We ran PBEsol at r2SCAN's lattice on Cl on C's site next to interstitial N in 4H-SiC [P63mc] (4H polytype, charge -1, Cs symmetry, atom: the defect's N, with 3 Si and 1 Cl as neighbours) (remark: further local modes may be missing) and found that its Einstein frequency along the stiffest axis (all other atoms fixed) is 704 cm⁻¹.

We ran rev-vdW-DF2//r2SCAN+rVV10 on the reaction O-SiMe2(NMe2)* + H → O-SiMe2* + HNMe2 (ligand's removal by a hydrogen atom; following O-H* + SiMe2(NMe2)2 → O-SiMe2(NMe2)* + HNMe2; the grafted Si is bonded to one O of the surface) on low-cristobalite SiO₂(101) with 4.9 single silanol groups per square nanometre (1.63 nm² slab cell) (remark: not checked against measurements) and found that its binding energy before reaction (negative if bound) is -0.09 eV and its reaction energy from separated reactants to separated products is 0.22 eV.